Task: estimate the RPBE result for the (10-11) face of Ir3Se8 (space group No. 148).
Answer: adsorption energy of S by RPBE 0.10 eV

Task: estimate the DFT (r2SCAN) result for CuGaCl4 (space group P-42c).
Answer: hole self-trapping energy 0.63 eV and depth of the self-trapped hole's level 1.23 eV

Task: estimate the DFT (PBEsol) result for MgVIr2 (space group Fm-3m).
Answer: density 13.72 g/cm³ and states at Fermi level 1.29 per eV per atom

Q: What does DFT (r2SCAN) give for Sc2TeO6 (space group No. 150)?
A: The density is 4.88 g/cm³, the energy above competing phases is -77 meV/atom and the cohesive energy is 5.74 eV/atom.

Task: estimate the hybrid DFT (HSE06) result for AgCuHgI4 (space group No. 82).
Answer: calculated least direct gap 1.99 eV

Task: estimate the r2SCAN+rVV10 result for the (100) face of monoclinic GaAlO3 (space group No. 12).
Answer: ionization potential 7.38 eV

Task: estimate the DFT (r2SCAN) result for TaOF3 (space group Cmcm).
Answer: formation energy -3.42 eV/atom

Q: What does VASP (PBE-D3) give for STF-type SiO2 (308 K, 2 bar) (10% CF4 in N2, emptied to 0.02 bar)?
A: The working capacity is 0.186 mmol/g and the share released is 71.4 %.

Q: What does DFT (r2SCAN) give for SrLaH5 (space group No. 123)?
A: The formation energy is -0.62 eV/atom.

Q: What does r2SCAN+rVV10 give for the (112) face of SrAl4 (space group No. 139)?
A: The surface energy is 0.90 J/m2.

Task: estimate the PBEsol energies in the five-frequency model result for Cd in Ag at 550 °C and +0.4 GPa (remark: positive pressure is hydrostatic tension).
Answer: activation energy of the solute's diffusion 1.65 eV

Task: estimate the DFT (r2SCAN) result for W4TcP5 (space group No. 187).
Answer: volume 14.3 Å³/atom

Task: estimate the r2SCAN+rVV10 result for Pb6BeI14 (space group R3).
Answer: density 5.65 g/cm³, energy above competing phases 39 meV/atom and cohesive energy 2.70 eV/atom

Q: What does DFT (PBE) give for CsIrSn4 (space group No. 140)?
A: The density is 6.73 g/cm³, the energy above competing phases is 19 meV/atom, the cohesive energy is 3.70 eV/atom and the states at Fermi level is 0.19 per eV per atom.

Task: estimate the r2SCAN+rVV10 result for Zn2SiSe4 (space group No. 82).
Answer: density 4.93 g/cm³, energy above competing phases 13 meV/atom and cohesive energy 3.39 eV/atom

Q: What does DFT (r2SCAN) give for Mg3Cu2Sb3 (space group No. 44)?
A: The volume is 21.4 Å³/atom.

Q: What does DFT (r2SCAN) give for BaTh2As3 (space group No. 164)?
A: The formation energy is -1.59 eV/atom.

Task: estimate the DFT (r2SCAN) result for RaPdZn (space group No. 194).
Answer: density 7.83 g/cm³, energy above competing phases -3 meV/atom, cohesive energy 2.80 eV/atom and states at Fermi level 0.45 per eV per atom

Task: estimate the HSE06+D3 result for Be2AsI (space group No. 122).
Answer: formation energy -0.22 eV/atom

Task: estimate the HSE06, as a correction to r2SCAN+rVV10 result for the (001) surface of ZnIn2TeS3 (space group P2/m).
Answer: ionisation energy by HSE06 6.17 eV

Q: What does VASP (PBE) and PyCCE give for NV⁻ in diamond with back Si at (+2, +2, 0)% strain, 2.4% ¹³C and 4.7% ²⁹Si?
A: The contact coupling a of ¹³C at C1 is 90.2 MHz, the nuclear memories per centre is 0.719, the Ramsey time T2* is 1.27 µs and the Hahn-echo time T2 is 0.437 ms.

Task: estimate the DFT (PBE) result for the (103) face of CsNi2S2 (space group No. 139).
Answer: work function 3.38 eV

Q: What does DFT (r2SCAN) give for ordered Ba0.75Sr0.25O (space group No. 221)?
A: The magnetic moment is 0.00 μB/atom.

Task: estimate the r2SCAN+rVV10 result for K3TaS4 (space group No. 62).
Answer: calculated band gap 3.09 eV

In experiments on BaCu2S2 (α, Pnma), the band gap is 2.3 eV.
Q: What does hybrid DFT (HSE06) give for BaCu2S2 (space group No. 12)?
A: The calculated least direct gap is 1.83 eV.

Q: What does optB86b-vdW give for In3Te2Se2 (space group No. 166)?
A: The volume is 28.0 Å³/atom.

Task: estimate the a learned potential, on a structure that the potential relaxed and DFT didn't result for Sm3Sc3Pd2Pt (space group No. 189).
Answer: volume by a learned potential, on a structure that it relaxed and DFT didn't 22.97 Å³ per atom, formation energy by a learned potential, on a structure that it relaxed and DFT didn't -0.710 eV per atom and energy above rivals by a learned potential, on a structure that it relaxed and DFT didn't 31 meV per atom

Q: What does DFT (r2SCAN) give for LiRuSn2 (space group No. 225)?
A: The formation energy is -0.17 eV/atom.

Q: What does DFT (r2SCAN) give for Si: the Si(001) surface with 1 Cl, 1 Ge and 3 H added, structure 4adf0e?
A: The energy from the start is -4.41 eV.

Task: estimate the r2SCAN+rVV10 result for Ba4O3I2 (space group No. 21).
Answer: volume 30.5 Å³/atom

Task: estimate the DFT (r2SCAN) result for SrPd6Bi (space group No. 123).
Answer: formation energy -0.31 eV/atom

Task: estimate the DFT (PBE) result for ScMg2 (space group No. 164).
Answer: volume 23.8 Å³/atom